r2SCAN meta-GGA gives the Ge-N pair (Ge_Y–N_O) in cubic yttrium oxide in Ia-3 (charge state -2, C1 symmetry) a N-Ge bond distance at the defect site of 1.853 Å and a net spin magnetic moment of 0 Bohr magnetons.